Simulation summary

Formula	Symmetry	System	Functional	Remark	Result
diamond cubic silicon	-	Nᵢ–Ge_Si complex, charge 0, spin 1/2, about Cs symmetry, nucleus: Ge with 4 Si at 2.41 to 2.49 Å, part of the defect, 3.98 Å from the atom with the most spin	hybrid DFT (HSE06)	-	Voronoi atomic spin population ρ 0.002 electrons; atomic p spin population ρ_p (PAW sphere) -0.001 electrons; atomic d spin population ρ_d (PAW sphere) 0.001 electrons
4H-silicon carbide	-	Feᵢ center, 4H polytype, charge 0, spin 1, about C3v symmetry, nucleus: Fe with 4 C at 1.83 to 2.05 Å and 6 Si at 2.21 to 2.33 Å, part of the defect and with the most spin	r2SCAN on HSE06 geometries	-	Voronoi atomic spin population ρ 1.504 electrons
monoclinic hafnia	P2₁/c, no. 14	Sn_Hf center, charge -1, spin 1/2, about C1 symmetry, nucleus: Hf with 7 O at 2.06 to 2.23 Å, 4.0 Å from the atom with the most spin, mean of 2 alike	DD-PBE0 on HSE06 geometries	this charge is never the stable one	Voronoi atomic spin population ρ 0.010 electrons